{"formula": "bixbyite In2O3", "sg": "Ia-3", "case": "Mo on In's site, charge +1, spin 1, on the In site with 6 O at a mean 2.19 Å, about C2 symmetry, nucleus: In with 6 O at 2.12 to 2.30 Å, 3.39 Å from the atom with the most spin, mean of 2 alike", "xc": "PBEsol on HSE06 geometries", "NQCC of ¹¹⁵In [MHz]": -85.2, "spin density integrated over the atom's Voronoi cell [electrons]": 0.007}